Computed values

Calculations on CaWO4 [I41/a] (-1.5% uniaxial strain along [001]) with r2SCAN yield a ΔE vs. the undeformed cell of 1.074 meV atom⁻¹ and a tension-positive uniaxial stress of -1.787 GPa.